At the r2SCAN-D4//ωB97X-D3(BJ) level, the gas-phase dissociation iPrCpH → C7H9 (SMILES C[CH]C1=CC=CC1) + CH3 (parent molecule: 1-isopropylcyclopentadiene) (remark: not checked against measurements) shows a bond dissociation energy at 0 K of 2.38 eV.
According to B2GP-PLYP-D3(BJ)//ωB97X-D3(BJ), the gas-phase dissociation ZnH(NHtBu) → Zn(NHtBu) + H (remark: not checked against measurements) has a bond dissociation energy at 0 K of 3.40 eV.
According to PBE0-D3(BJ)//ωB97X-D3(BJ), the gas-phase dissociation GaMe2(hfac) → GaMe2 + hfac (hfac: hexafluoroacetylacetonato) (remark: not checked against measurements) has a bond dissociation energy at 0 K of 4.81 eV.
According to r2SCAN-D4//ωB97X-D3(BJ), the reaction C2F3Cl(g) → C2F3(g) + Cl(g) (parent molecule: chlorotrifluoroethylene) (remark: not checked against measurements) has a bond dissociation energy at 0 K of 4.05 eV.